Calculated properties

a learned potential, in random cells that it relaxed and DFT didn't predicts that Sr2SmNbO6 (P21/c) (pair: Sm Sr) has an ordering energy from a machine-learning potential, with cells relaxed by the potential rather than by DFT of 44 meV/atom.